Computed values

reaction AlH(Cp)* → AlH* + (Cp)* on Al-terminated Ni2Al3(10-11) | RPBE//rev-vdW-DF2 | activation energy (E<sub>a</sub>) relative to the adsorbed reactant state 0.38 eV
non-polar orthorhombic Hf<sub>0.5</sub>Zr<sub>0.5</sub>O<sub>2</sub> (space group Pbcn) doped with 6.25 cat.% Sn, lattice-matched to the polar phase's (001) plane under -2% biaxial strain, own minimum-energy orientation, cation disorder from a single Hf<sub>15</sub>Zr<sub>15</sub>Sn<sub>2</sub>O<sub>64</sub> SQS | HSE06 on r²SCAN+rVV10 geometries (remark: not checked against measurements) | computed energy band gap (counting any defect levels) 6.0 eV
polar orthorhombic (Pca21) ZrO<sub>2</sub> with Mg on 6.25% of the cation sites and compensating vacancies on 3.12% of the O sites, (111) film, 0% biaxial strain, Zr<sub>30</sub>Mg<sub>2</sub>O<sub>62</sub> SQS cell, homogeneous polarization switching with polar and spacer layers interchanged | r²SCAN+rVV10 | anion switching displacement relative to the cations (mean) 0.473 angstrom | effective charge of an anion over its travel -1.98 e
Zr-site Na in amorphous Zr<sub>41</sub>Si<sub>11</sub>N<sub>48</sub>, mean across local environments, one per site | RPBE on r²SCAN geometries (remark: not checked against measurements; a learned potential made the glass; other atoms move most in some hops; some hops don't start from their lowest state; sites were chosen for an easy hop of the host's atom) | migration barrier into a neighboring Zr vacancy 0.37 eV